At the r2SCAN+rVV10 level, SnSc3O (1 0 1) (space group P4/mbm) (slab thickness = 12.7 Å) shows a density of states within about 0.2 eV of the Fermi energy of 0.855 states/eV per atom.
According to HISS, a slab cut parallel to the (111) plane of Pt (ca. 9 Å thick, outermost platinum exchanged for cobalt) (remark: doubtful: the cells may be in different spin or electronic states, so their differences needn't come from the stated change) has a density of states within about 0.2 eV of the Fermi energy of 0.394 states/eV per atom, a spin polarization ratio near the Fermi energy of -31.63 % and a largest on-site spin moment of 2.374 μB.
At the HSEsol level, the (110) surface of FeRh5Ga4 (space group P4/mmm) (4.2 Å film) shows a density of states within about 0.2 eV of the Fermi energy of 0.353 states/eV per atom and a largest on-site spin moment of 3.659 μB.
At the r2SCAN+SOC level, the (100) surface of CaPd2In7 (space group I4/mmm) (9.2 Å film) (remark: doubtful) shows a density of states within about 0.2 eV of the Fermi energy of 0.596 states/eV per atom.
According to TM, MAX-phase AlHf2C has a density of states within about 0.2 eV of the Fermi energy of 0.305 states/eV per atom.
According to DFT (PBEsol), NiPd5 (10-10) (space group R32) (slab thickness = 4.0 Å) has a density of states within about 0.2 eV of the Fermi energy of 1.683 states/eV per atom, a spin polarization ratio near the Fermi energy of -51.55 % and a largest on-site spin moment of 1.093 μB.
At the r2SCAN+SOC level, the (001) surface of Sc5BiSe4 (space group Immm) (9.7 Å film) shows a density of states within about 0.2 eV of the Fermi energy of 0.666 states/eV per atom.
According to BEEF-vdW, the (100) surface of Ti4Nb4Zn (space group I4/mmm) (4.7 Å film) has a density of states within about 0.2 eV of the Fermi energy of 1.360 states/eV per atom.
At the DFT (PBEsol) level, the (001) surface of YScPd (space group Pnma) (4.2 Å film) shows a density of states within about 0.2 eV of the Fermi energy of 0.804 states/eV per atom.
According to HSE06 hybrid DFT, NiV8 (1 0 0) (space group I4/mmm) (slab thickness = 8.7 Å) (remark: doubtful: the cells may be in different spin or electronic states, so their differences needn't come from the stated change) has a density of states within about 0.2 eV of the Fermi energy of 0.832 states/eV per atom.
At the r2SCAN meta-GGA level, IrTa4 (1 1 0) (space group I4/m) (slab thickness = 10.1 Å) shows a density of states within about 0.2 eV of the Fermi energy of 0.985 states/eV per atom.
At the HSE06 hybrid DFT level, AlZnBa2 (space group R3m) shows a density of states within about 0.2 eV of the Fermi energy of 0.929 states/eV per atom and an avg. Fermi velocity vF of 2.745 10⁵ m/s.
According to DFT (PBEsol), RuNiCaGe2 (1 0 0) (space group I-4m2) (slab thickness = 4.0 Å) has a density of states within about 0.2 eV of the Fermi energy of 0.819 states/eV per atom.
At the HSE06 hybrid DFT level, a slab cut parallel to the (10-10) plane of ordered YPt2In0.5Al0.5 (ca. 8 Å thick, outermost platinum exchanged for silver) shows a density of states within about 0.2 eV of the Fermi energy of 0.438 states/eV per atom.
At the r2SCAN meta-GGA level, Al3Fe4Ta (1 1 0) (space group P4/mmm) (slab thickness = 10.3 Å) (remark: doubtful) shows a density of states within about 0.2 eV of the Fermi energy of 0.595 states/eV per atom, a spin polarization ratio near the Fermi energy of -20.56 % and a largest on-site spin moment of 2.600 μB.
At the DFT-LDA level, Mo3Ti2 (11-20) (space group R-3m) (slab thickness = 8.8 Å) shows a density of states within about 0.2 eV of the Fermi energy of 1.012 states/eV per atom.